compound & symmetry & case & theory & remark & result \\
\hline
zb-GaN:Ca,Nb with Ca on 16.7% and Nb on 8.33% of cation sites & - & 0 GPa, Ga$_{36}$Ca$_8$Nb$_4$N$_{48}$ quasirandom supercell, single configuration & HSE06 on r2SCAN+rVV10 geometries & not checked against measurements & valence band edge relative to the wurtzite VBM, with levels aligned at the anions 0.48 eV; conduction band minimum relative to that of the wurtzite phase, anion-aligned -0.33 eV \\
2H-molybdenum(IV) sulfide & P6$_3$/mmc, #194 & substitutional Nb on the Mo site, 2H polytype, at the measured lattice, charge -1, atom: S with 2 Mo at 2.41 Å and 1 Nb at 2.44 Å, 2.4 Å from the defect & PBEsol ΔSCF on r2SCAN geometries & such values missed their lab check, which had only other elements & S 2p binding energy shift with respect to the pristine bulk -0.64 eV \\
amorphous In-Zn mixed oxide with a molar In-to-Zn ratio of 1:3 & - & O atom (neighbours Zn at 1.99 Å (which has 3 O), Zn at 2.06 Å (4 O), In at 2.12 Å (5 O), In at 2.19 Å (6 O); 2.0 Å from the defect) at an O vacancy (charge 0; the missing O was bonded to 3 In and 1 Zn; nearest metals In at 1.8 Å, In at 2.0 Å, Zn at 2.5 Å, In at 2.7 Å and In at 3.5 Å), convolved with a 1 eV broadening function, energies calibrated on the observed peak of ZnO & r2SCAN with half a core hole & not checked against measurements; a learned potential made the glass; it may ionize in a larger cell & X-ray absorption cross-section σ at O K-edge peak 1 of 3 1.39 Mb; σ$_{peak}$ (O K-edge, 2nd of 3 peaks) 0.77 Mb; O K-edge NEXAFS cross section at the 3rd of 3 maxima 0.64 Mb \\
Al(CH3CH(CH2)CH3) adsorbed on Al-terminated Ni2Al3(10-11) & - & - & RPBE//rev-vdW-DF2 & the same calculation in rev-vdW-DF2 missed its lab check & reaction energy of formation from solid aluminum, gaseous CH$_4$ and gaseous H$_2$ 2.69 eV \\
uncovered (0001) face of ruthenium & - & band of the antisymmetric Ru-N stretch of NH bonded to three Ru (2 modes per cell) at the reacting site after the step NH2* → NH* + H* (earlier: NH2 is adsorbed alone), 1.0 nm² surface cell & rev-vdW-DF2 & such values missed their lab check in r2SCAN+rVV10; the product may have lower forms & harmonic freq. (intensity-weighted avg.) 451 cm-1 \\
gas-phase dissociative ionization e⁻ + MnCp(CO)(PH3) → Mn(CO)(PH3)⁺ + Cp + 2 e⁻ & - & - & r2SCAN-D4//ωB97X-D3(BJ) & not checked against measurements; a ground state's spin is unsure & thermochemical threshold at 0 K 9.72 eV \\
(101)-oriented α-cristobalite SiO$_2$ with 2.4 O–TMS and 2.4 OH surface groups per 100 Å² & - & band of the Si-O stretch of OH bonded to Si (one mode per cell) at the reacting site after the step O-H* + HfCl4 → O-HfCl3* + HCl, 1.6 nm² surface cell & DFT (PBEsol) & one of several forms of this termination; the product may have lower forms & average length of the bonds undergoing the stretching vibration 1.626 Å \\
SiH$_3$/CH$_3$-covered tetragonal WSi$_2$(112) (Si-terminated, 4.8 CH$_3$/nm²) & - & supercell area of 1.24 nm² & r2SCAN+rVV10//rev-vdW-DF2 & the same calculation in rev-vdW-DF2 missed its lab check on clean surfaces; an adsorbed state may be short-lived & change in adsorption energy relative to the clean surface (positive = weaker binding) 0.73 eV \\